Computed values

At the r²SCAN level, Nd3TaO7 (space group Cmc2_1, orthorhombic) shows a formation energy of -3.6 eV atom⁻¹. According to HSE06, Pb3Sb2Te2S4 (space group R-3m, rhombohedral) has a computed band gap of 0.6 eV. According to r2SCAN+rVV10, LuHCl2 (space group R3m, rhombohedral) has an E_exf of 13.6 meV/Å². According to r²SCAN, Na3NbO4 (space group I-42m, tetragonal) has a net magnetization of 0.0 μ_B/atom.